First-principles data

We ran r²SCAN on rhombohedral AlB₄N₅ (space group R3m, rhombohedral) ((0001) in-plane biaxial strain of -0.5%) and found that its min. optical phonon freq. at Γ (imag. as negative) is 183.3 1/cm, its lattice thermal conductivity at 300 K, averaged over x, y and z is 210.0 W/m·K, its κ_L perpendicular to c at 300 K is 273.3 W/m·K and its average lattice thermal conductivity of the isotopically pure crystal at 300 K is 257.9 W/m·K.
We ran PET-OMAD-S+D3(BJ) (machine-learned potential) on trigonal InSbSSe₂ (space group P3m1, trigonal) ([112̄0]–[11̄00] shear strain: +1.5%) and found that its min. optical phonon freq. at Γ (imag. as negative) is 46.84 1/cm.
When triclinic Ag₂InGaSeTe₃ (space group P1, triclinic) is calculated with r²SCAN, the min. optical phonon freq. at Γ (imag. as negative) is 27.65 1/cm.
When tetragonal YNi₂GeSb (space group I4mm, tetragonal) is calculated with DFT-LDA, the min. optical phonon freq. at Γ (imag. as negative) is 35.73 1/cm.
We ran GGA-PBEsol on tetragonal RuCo₂GeSi₂ (space group P4mm, tetragonal) and found that its min. optical phonon freq. at Γ (imag. as negative) is 98.56 1/cm.
We ran BLYP on cubic perovskite CsMgCl₃ (at p = 2 GPa) and found that its min. optical phonon freq. at Γ (imag. as negative) is 82.95 1/cm, its average high-frequency dielectric constant is 2.937, its long-wavelength refractive index n_∞ averaged over polarisation directions is 1.714 and its Δn (n_e − n_o) is 0.000.
We ran GFN1-xTB (tight binding) on Ga3AlPAs3 (space group P3m1) (-1% biaxial strain in the (0001) plane) and found that its min. optical phonon freq. at Γ (imag. as negative) is 40.32 1/cm.
When rhombohedral LaNi (space group R3̄m, rhombohedral) is calculated with r²SCAN, the min. optical phonon freq. at Γ (imag. as negative) is 27.75 1/cm.
When Sr5Sb2OTe (space group P4/mmm) (on the lattice of Ba5Sb2OTe) is calculated with r²SCAN, the min. optical phonon freq. at Γ (imag. as negative) is -62.69 1/cm.
We ran GGA-PBEsol on orthorhombic CdHg₄Se₃Te₂ (space group Imm2, orthorhombic) and found that its min. optical phonon freq. at Γ (imag. as negative) is 16.53 1/cm.
We ran r²SCAN on FeB-type TiSi ((100) in-plane biaxial strain of -0.8%) and found that its min. optical phonon freq. at Γ (imag. as negative) is 176.2 1/cm.
When tetragonal HfTiRuZn (space group I4/mmm, tetragonal) is calculated with HSE, the min. optical phonon freq. at Γ (imag. as negative) is 108.1 1/cm.